Simulation summary

Compound, Symmetry, Theory, Remark, B0 [GPa]
Ti3V3Pt2, "R32, no. 155", DFT-PBEsol, -, 206
LuAlC, "P2_1/m, no. 11", PET-MAD-S 1.6 (machine-learned potential), -, 102
Ca3Bi3As2PSe3, "Cm, no. 8", DFT-HSE06, -, 54
Ta4W3, Cm, EAM (force field), -, 234
Y3IrPd2Al3, "P-62m, no. 189", PET-OMAD-S (machine-learned potential), -, 101
MnTa2F12, "P-1, no. 2", rVV10, -, 19
NiPt3Si8, Pm-3m, MACE-MPA-0 (machine-learned potential), -, 146
YScIn2N4, "I-4m2, no. 119", PET-OMAD-S (machine-learned potential), -, 167
Ga3As2N, "Cmc2_1, no. 36", DFT-PBEsol, -, 95
BaZn2AlSn, "I4mm, no. 107", PET-MAD-S 1.6 (machine-learned potential), -, 46
Rh3In2S2, R-3m, DFT-r2SCAN, -, 111
Nb6CoRh, "Pm-3, no. 200", DFT-PBEsol, -, 213
Ag4Sn, "I4/m, no. 87", DFT-r2SCAN, -, 92
Sr2ZrTaO6, "Fm-3m, no. 225", DFT-HSE06, -, 183
Sc6GeTe4S, C2/m, DFT-r2SCAN, -, 67
Cs2GeBr3Cl2I, "Cm, no. 8", PET-OMat-S (machine-learned potential), -, 8
Ba2Mg6Sn3, P-62m, DFT-PBEsol, -, 36
Hf4InSn, P4/mcc, DFT-PBEsol, -, 118
Mg4Nb4Fe3RuNi4, "P-43m, no. 215", PET-OMat-S (machine-learned potential), -, 141
Pt7Ni4, "P-1, no. 2", MEAM (force field), -, 248
CaCu4Zn2, I4/mmm, PET-OMat-S (machine-learned potential), -, 85
Zr2C, P-3m1, DFT-PBEsol, -, 120
ordered Sc2CS0.5Se0.5, "P-6m2, no. 187", MACE-MPA-0 (machine-learned potential), -, 127
ordered GeTe0.25S0.75Se, "P1, no. 1", PET-MAD-S 1.6+D3(BJ) (machine-learned potential), -, 15
Sn3TeSe8, "R-3m, no. 166", rVV10, -, 30
Sr2Ag2ZrS5, C2/m, PET-MAD-S 1.6 (machine-learned potential), -, 65
Cu3NiAl4, P4/mmm, DFT-HSE06, -, 135
La2PoTe, "P4/mmm, no. 123", rev-vdW-DF2, -, 55
AuSn2Sb, R3m, DFT-PBEsol, -, 66
Zr2NbCN2, "I4/mmm, no. 139", DFT-PBEsol, -, 279
LiFeSn2O6, C2/c, PET-OMat-S (machine-learned potential), not the ground state, 99
Sr2AuN, "P2_1/m, no. 11", DFT-r2SCAN, -, 51